Hf3AuN in Pm-3m, +2% biaxial strain in the (110) plane, other dimensions held by r2SCAN meta-GGA => density of states within about 0.2 eV of the Fermi level 0.508 states/eV per atom, energy relative to the unstrained cell 16.83 meV/atom, mean in-plane stress, positive in tension 7.665 GPa
B2 PdAl in Pm-3m, +0.5% uniaxial strain along [111] by DFT (PBEsol) => density of states within about 0.2 eV of the Fermi level 0.317 states/eV per atom, mean Fermi velocity 10.41 10⁵ m/s, energy relative to the unstrained cell 0.202 meV/atom, uniaxial stress, positive in tension 1.129 GPa
Pt-Al compound Pt$_{3}$Al in #221 by HSE06 hybrid DFT => density of states within about 0.2 eV of the Fermi level 0.506 states/eV per atom, mean Fermi velocity 5.258 10⁵ m/s
Rb2AgF5 in P4/mmm by DFT (PBEsol) => density of states within about 0.2 eV of the Fermi level 0.659 states/eV per atom
Au2Cu3 in Fdd2 by SOGGA => density of states within about 0.2 eV of the Fermi level 0.334 states/eV per atom, energy relative to the R-3m structure -45.79 meV/atom
In2ZnSiO4 in C2/m by DFT (PBEsol) => density of states within about 0.2 eV of the Fermi level 0.033 states/eV per atom
Ca$_{2}$PdIr$_{3}$Ge$_{2}$P$_{2}$ in #5 by HSE06 hybrid DFT => density of states within about 0.2 eV of the Fermi level 0.310 states/eV per atom
Ta$_{4}$ZrC$_{4}$ (tantalum zirconium carbide) in #87 by DFT (PBEsol) => density of states within about 0.2 eV of the Fermi level 0.428 states/eV per atom